| formula | space group | case | method | average bond length at the dopant site (14 nearest neighbors) [Å] | lattice volume change on a per-atom basis [%] |
|---|---|---|---|---|---|
| Ti6PdSb | Pm-3 | Mg substituting for Ti, 8.33% Mg | r2SCAN | 3.003 | 1.392 |